Calculated properties

trigonal Sc$_3$In$_2$AlN$_6$ (scandium indium aluminum nitride) (P$\bar{3}$m1, #164)
functional: rev-vdW-DF2
remark: doubtful: it includes the strain energy of another functional's geometry
E$_f$: -1.2 eV/atom

Ag2HgZrS2TeSe (P1)
functional: MACE-MPA-0 (machine-learned potential)
lowest zone-center optical phonon frequency (negative if imaginary): 20.40 1/cm

MgHgS2 (R-3m)
functional: DFT-PBEsol
hole eff. mass (directional harmonic avg.): 0.963 m0

In2BP3 (I-4m2), +3% uniaxial strain along [001]
functional: DFT-PBEsol
total energy per atom referenced to zero strain: 6.214 meV atom⁻¹
uniaxial tensile stress (negative in compression): 3.455 GPa

Ba2Ga3Si (P6/mmm), -2% biaxial strain in the (11-20) plane
functional: PET-OMat-S (machine-learned potential)
remark: without LO-TO splitting
highest phonon wavenumber at q = 0 (without LO–TO splitting): 303 1/cm

Ge4RuP4 (P1)
functional: PET-MAD-S 1.6 (machine-learned potential)
atomic volume: 18 Å3/atom

orthorhombic In$_3$AlAs$_2$Sb$_2$ (Cmm2, #35), [010] axis strained uniaxially by +0.5%
functional: SevenNet-l3i5 (machine-learned potential)
atomic volume: 31 Å3/atom

orthorhombic intermetallic Mn$_5$Ru (Cmmm, #65)
functional: DFT-PBEsol
remark: doubtful
bulk modulus B$_0$: 178 GPa